DFT results

[r2SCAN+rVV10] YAlIn2F8 (P-1) (remark: doubtful: the cell and its end members may not have kept one structure): energy of mixing from AlInF4 and YInF4 in the C2/c structure = -4.917 meV/atom